r²SCAN+rVV10//rev-vdW-DF2 run on reaction Ru(CH2CHCHCH2)(PhEt)* → Ru(CH2CHCHCH)(PhEt)* + H* on Ru(0001) precovered with 7.5 O per nm², 1.59 nm² cell, PhEt: ethylbenzene (remark: the same calculation in rev-vdW-DF2 missed its lab check on clean surfaces' barriers; the barrier may be far too high, as the path may not begin at the reactant's lowest pose) finished: energy of the transition state relative to the gas-phase reactant = -2.02 eV, energy of the transition state less that on the clean surface, both relative to the gas = 1.54 eV
rev-vdW-DF2 run on surface reaction (CH3)2NNH2_ads → N(CH3)2_ads + NH2_ads on Mo(110) with a F precoverage of 10.7 × 10¹⁴ atoms/cm², 1.12 nm² surface supercell (remark: this method missed its lab check on clean surfaces' barriers; the layer has a lower arrangement that the search missed; the layer rearranges into a higher form than its reference, and a lower one may exist; any barrier to entering the layer is left out) finished: energy of the transition state relative to the gas-phase reactant = -1.46 eV